Simulation summary

Formula  Symmetry  System  Functional  Remark  Result
tetragonal ordered Sr0.5Ca0.5S  I4_1/amd  -  vdW-DF-C09  doubtful  electron effective mass 0.38 m_e
rhombohedral Nb2V3Mo2  R-3m  -  MVS  -  density of electronic states g(E) within roughly 0.2 eV on either side of the Fermi level 1.155 states/eV per atom
Sn3Ge4S3Te4  Cm  neutral S-on-Te antisite (site 3 of 4), 42-atom cell, from the pure elements  rev-vdW-DF2  doubtful: it includes the strain energy of another functional's geometry  ΔEf -0.48 eV
rhombohedral AgCu8 (10-11) surface  R-3  3.8 Å film  EAM (force field)  -  surface energy σ 1.55 J/m^2
rhombohedral AgIn12Bi6  R-3  -  PBEsol  -  length of lattice vector a 11.54 Å; c-axis length 13.77 Å; density 8.595 g/cm3; mean nearest-neighbour distance 3.073 Å; minimum interatomic distance 3.066 Å
rhombohedral MgHf2C (11-20) surface  R-3m  6.5 Å film  r2SCAN+SOC  -  calculated energy gap 0.00 eV
V3AsN  Cmcm  (110) surface, 5.9 Å film  HSE06  doubtful: it includes the strain energy of another functional's geometry  surface energy σ 1.93 J/m^2
orthorhombic AgPt3AlGa  Pmc2_1  -  HSE06  doubtful: it includes the strain energy of another functional's geometry  formation enthalpy -0.67 eV per atom
monoclinic VSiO3 (001) surface  C2/c  5.0 Å film  HSE06  not the ground state  E_vac − E_VBM 5.47 eV
tetragonal Li2BaGeO4  I-42m  Ga_Ge center, 25% Ga  HSE12  -  calculated largest gap near EF 5.000 eV; calculated energy gap between occupied and unoccupied states 0.000 eV; total spin magnetic moment of the cell 1 Bohr magnetons; largest single-site spin moment (m_max) 0.212 Bohr magnetons
trigonal Ga3AlPSb3  P3m1  -  PBEsol  -  formation enthalpy -0.16 eV per atom
monoclinic ZrTi2O6  C2  V_Zr^0 center, 36-atom cell  PBEsol  -  average displacement of first-nearest-neighbor atoms away from the defect site -0.120 Å; largest displacement magnitude among host-lattice atoms 1.334 Å
MgTi2Ir2  -  (101) film, about 11 Å thick (on the ordered crystal's own axes)  optPBE-vdW  -  density of electronic states g(E) within roughly 0.2 eV on either side of the Fermi level 0.770 states/eV per atom
Sc2PdAg  P4/mmm  (110) surface, 14.1 Å film  HSE06  -  calculated energy gap 0.00 eV
PuOs2Si2  I4/mmm  -  PBEsol  -  magnetic moment 0.99 μB/atom
orthorhombic Ti2TaRu3 (010) surface  Cmmm  19.5 Å film  GAM  -  workfunction 4.27 eV